Simulation summary

* C1 Sc3 Si1 (space group Pm3̄m): DFT-r2SCAN transport spin polarization (negative if minority spins dominate) 0.00 %, lowest Drude plasma frequency in any crystal direction 3.15 eV, largest principal plasma frequency 3.15 eV, resistivity–MFP product 18.9 10⁻¹⁶ Ω m², best-axis resistivity scaling figure of merit ρ0 × λ 18.9 10⁻¹⁶ Ω m², worst-axis ρλ product 18.9 10⁻¹⁶ Ω m²
* Co1 Ga3 Sc1 (space group Pnma): DFT-r2SCAN transport spin polarization (negative if minority spins dominate) 0.00 %, lowest Drude plasma frequency in any crystal direction 2.17 eV, largest principal plasma frequency 4.18 eV, resistivity–MFP product 20.7 10⁻¹⁶ Ω m², best-axis resistivity scaling figure of merit ρ0 × λ 12.4 10⁻¹⁶ Ω m², worst-axis ρλ product 35.8 10⁻¹⁶ Ω m²
* delta′-NbN (space group P63/mmc): DFT-r2SCAN transport spin polarization (negative if minority spins dominate) 0.00 %, lowest Drude plasma frequency in any crystal direction 2.92 eV, largest principal plasma frequency 3.42 eV, resistivity–MFP product 25.1 10⁻¹⁶ Ω m², best-axis resistivity scaling figure of merit ρ0 × λ 20.0 10⁻¹⁶ Ω m², worst-axis ρλ product 28.7 10⁻¹⁶ Ω m²
* zirconium disilicide (ZrSi₂) (space group Cmcm): DFT-r2SCAN transport spin polarization (negative if minority spins dominate) 0.00 %, lowest Drude plasma frequency in any crystal direction 2.66 eV, largest principal plasma frequency 4.36 eV, resistivity–MFP product 24.3 10⁻¹⁶ Ω m², best-axis resistivity scaling figure of merit ρ0 × λ 18.5 10⁻¹⁶ Ω m², worst-axis ρλ product 40.0 10⁻¹⁶ Ω m²
* ZrTi3N4 (space group Pm-3m): DFT-r2SCAN transport spin polarization (negative if minority spins dominate) 0.00 %, lowest Drude plasma frequency in any crystal direction 7.47 eV, largest principal plasma frequency 7.47 eV, resistivity–MFP product 6.5 10⁻¹⁶ Ω m², best-axis resistivity scaling figure of merit ρ0 × λ 6.5 10⁻¹⁶ Ω m², worst-axis ρλ product 6.5 10⁻¹⁶ Ω m²
* Mg1 Ti3 (space group P6₃/mmc): DFT-r2SCAN transport spin polarization (negative if minority spins dominate) 0.00 %, lowest Drude plasma frequency in any crystal direction 1.45 eV, largest principal plasma frequency 2.55 eV, resistivity–MFP product 43.3 10⁻¹⁶ Ω m², best-axis resistivity scaling figure of merit ρ0 × λ 26.3 10⁻¹⁶ Ω m², worst-axis ρλ product 64.0 10⁻¹⁶ Ω m²
* Al2 C1 Ga1 (space group P6₃/mmc): DFT-r2SCAN transport spin polarization (negative if minority spins dominate) 0.00 %, lowest Drude plasma frequency in any crystal direction 3.29 eV, largest principal plasma frequency 6.50 eV, resistivity–MFP product 17.4 10⁻¹⁶ Ω m², best-axis resistivity scaling figure of merit ρ0 × λ 13.9 10⁻¹⁶ Ω m², worst-axis ρλ product 34.9 10⁻¹⁶ Ω m²
* Pt8 Ru1 (space group I4/mmm): DFT-r2SCAN transport spin polarization (negative if minority spins dominate) 31 %, lowest Drude plasma frequency in any crystal direction 5.90 eV, largest principal plasma frequency 6.21 eV, resistivity–MFP product 7.7 10⁻¹⁶ Ω m², best-axis resistivity scaling figure of merit ρ0 × λ 7.1 10⁻¹⁶ Ω m², worst-axis ρλ product 8.0 10⁻¹⁶ Ω m²
* Ca4 S3 (space group R3̄m): r2SCAN+rVV10 transport spin polarization (negative if minority spins dominate) 0.00 %, r.m.s. velocity on the Fermi surface 2.83 10⁵ m/s, lowest Drude plasma frequency in any crystal direction 0.59 eV, resistivity–MFP product 96.8 10⁻¹⁶ Ω m², best-axis resistivity scaling figure of merit ρ0 × λ 70.7 10⁻¹⁶ Ω m², worst-axis ρλ product 374.7 10⁻¹⁶ Ω m²
* As2 Pb3 (space group R3̄m): DFT-r2SCAN transport spin polarization (negative if minority spins dominate) 0.00 %, lowest Drude plasma frequency in any crystal direction 2.47 eV, largest principal plasma frequency 2.51 eV, resistivity–MFP product 56.1 10⁻¹⁶ Ω m², best-axis resistivity scaling figure of merit ρ0 × λ 52.3 10⁻¹⁶ Ω m², worst-axis ρλ product 58.2 10⁻¹⁶ Ω m²
* heideite (FeTi₂S₄): DFT-r2SCAN transport spin polarization (negative if minority spins dominate) -43 %
* ordered W₀.₇₅Mo₀.₂₅ (space group Fm3̄m): DFT-r2SCAN transport spin polarization (negative if minority spins dominate) 0.00 %, lowest Drude plasma frequency in any crystal direction 7.18 eV, largest principal plasma frequency 7.18 eV, resistivity–MFP product 8.9 10⁻¹⁶ Ω m², best-axis resistivity scaling figure of merit ρ0 × λ 8.9 10⁻¹⁶ Ω m², worst-axis ρλ product 8.9 10⁻¹⁶ Ω m²
* Sc2ZrN3 (space group Immm): DFT-r2SCAN transport spin polarization (negative if minority spins dominate) 0.00 %, lowest Drude plasma frequency in any crystal direction 5.21 eV, largest principal plasma frequency 5.73 eV, resistivity–MFP product 14.1 10⁻¹⁶ Ω m², best-axis resistivity scaling figure of merit ρ0 × λ 13.2 10⁻¹⁶ Ω m², worst-axis ρλ product 15.4 10⁻¹⁶ Ω m²
* Bi2 Pd3 Te2 (space group C2/m): r2SCAN+rVV10 transport spin polarization (negative if minority spins dominate) 0.00 %, r.m.s. velocity on the Fermi surface 6.10 10⁵ m/s, lowest Drude plasma frequency in any crystal direction 3.27 eV, resistivity–MFP product 27.3 10⁻¹⁶ Ω m², best-axis resistivity scaling figure of merit ρ0 × λ 25.4 10⁻¹⁶ Ω m², worst-axis ρλ product 28.7 10⁻¹⁶ Ω m²
* Ac1 Ge2 Pd2 (space group C2/c): DFT-r2SCAN transport spin polarization (negative if minority spins dominate) 0.00 %, lowest Drude plasma frequency in any crystal direction 3.04 eV, largest principal plasma frequency 3.83 eV, resistivity–MFP product 19.1 10⁻¹⁶ Ω m², best-axis resistivity scaling figure of merit ρ0 × λ 17.3 10⁻¹⁶ Ω m², worst-axis ρλ product 21.9 10⁻¹⁶ Ω m²
* Br6 Cs2 Hg1 In1 (space group Fm3̄m): r2SCAN+rVV10 transport spin polarization (negative if minority spins dominate) 0.00 %, r.m.s. velocity on the Fermi surface 8.86 10⁵ m/s, lowest Drude plasma frequency in any crystal direction 2.63 eV, resistivity–MFP product 65.0 10⁻¹⁶ Ω m², best-axis resistivity scaling figure of merit ρ0 × λ 65.0 10⁻¹⁶ Ω m², worst-axis ρλ product 65.0 10⁻¹⁶ Ω m²
* La3Se4 (space group I-43d): DFT-r2SCAN transport spin polarization (negative if minority spins dominate) 0.00 %, lowest Drude plasma frequency in any crystal direction 2.00 eV, largest principal plasma frequency 2.00 eV, resistivity–MFP product 25.8 10⁻¹⁶ Ω m², best-axis resistivity scaling figure of merit ρ0 × λ 25.8 10⁻¹⁶ Ω m², worst-axis ρλ product 25.8 10⁻¹⁶ Ω m²
* Ir3Au (space group R-3m): DFT-r2SCAN transport spin polarization (negative if minority spins dominate) 0.00 %, lowest Drude plasma frequency in any crystal direction 6.08 eV, largest principal plasma frequency 8.01 eV, resistivity–MFP product 5.8 10⁻¹⁶ Ω m², best-axis resistivity scaling figure of merit ρ0 × λ 4.9 10⁻¹⁶ Ω m², worst-axis ρλ product 9.3 10⁻¹⁶ Ω m²
* Ca4Se3 (space group R-3m): DFT-r2SCAN transport spin polarization (negative if minority spins dominate) 0.00 %, lowest Drude plasma frequency in any crystal direction 0.57 eV, largest principal plasma frequency 1.20 eV, resistivity–MFP product 141.5 10⁻¹⁶ Ω m², best-axis resistivity scaling figure of merit ρ0 × λ 104.8 10⁻¹⁶ Ω m², worst-axis ρλ product 471.2 10⁻¹⁶ Ω m²
* Y3ZrN4 (space group Cmmm): DFT-r2SCAN transport spin polarization (negative if minority spins dominate) 0.00 %, lowest Drude plasma frequency in any crystal direction 4.67 eV, largest principal plasma frequency 5.02 eV, resistivity–MFP product 19.2 10⁻¹⁶ Ω m², best-axis resistivity scaling figure of merit ρ0 × λ 18.3 10⁻¹⁶ Ω m², worst-axis ρλ product 20.6 10⁻¹⁶ Ω m²
* Co4 Sb12 Sn1 (space group Im3̄): DFT-r2SCAN transport spin polarization (negative if minority spins dominate) 0.00 %, lowest Drude plasma frequency in any crystal direction 2.88 eV, largest principal plasma frequency 2.88 eV, resistivity–MFP product 28.2 10⁻¹⁶ Ω m², best-axis resistivity scaling figure of merit ρ0 × λ 28.2 10⁻¹⁶ Ω m², worst-axis ρλ product 28.2 10⁻¹⁶ Ω m²
* Ac2 Bi1 Te1 (space group Pmmn): DFT-r2SCAN transport spin polarization (negative if minority spins dominate) 0.00 %, lowest Drude plasma frequency in any crystal direction 3.38 eV, largest principal plasma frequency 3.98 eV, resistivity–MFP product 26.8 10⁻¹⁶ Ω m², best-axis resistivity scaling figure of merit ρ0 × λ 22.5 10⁻¹⁶ Ω m², worst-axis ρλ product 30.4 10⁻¹⁶ Ω m²
* Te1 Th2 Zn2 (space group R3̄m): r2SCAN+rVV10 transport spin polarization (negative if minority spins dominate) 0.00 %, r.m.s. velocity on the Fermi surface 2.65 10⁵ m/s, lowest Drude plasma frequency in any crystal direction 1.73 eV, resistivity–MFP product 42.7 10⁻¹⁶ Ω m², best-axis resistivity scaling figure of merit ρ0 × λ 35.6 10⁻¹⁶ Ω m², worst-axis ρλ product 47.5 10⁻¹⁶ Ω m²
* Ta₂AlC MAX phase (space group P6₃/mmc): DFT-r2SCAN transport spin polarization (negative if minority spins dominate) 0.00 %, lowest Drude plasma frequency in any crystal direction 2.49 eV, largest principal plasma frequency 5.96 eV, resistivity–MFP product 14.0 10⁻¹⁶ Ω m², best-axis resistivity scaling figure of merit ρ0 × λ 10.3 10⁻¹⁶ Ω m², worst-axis ρλ product 47.6 10⁻¹⁶ Ω m²